Simulation summary

HfVPt2 (Imma) by PET-OMAD-S (machine-learned potential) (remark: doubtful: the cell and its end members may not have kept one structure) => enthalpy of mixing ΔH_mix from the P4/nmm end members HfPt and VPt 61.41 meV atom⁻¹
Hf3VPt4 (I4mm, no. 107) by OFR2 (remark: doubtful: the cell and its end members may not have kept one structure) => enthalpy of mixing ΔH_mix from the P4/nmm end members HfPt and VPt 40.29 meV atom⁻¹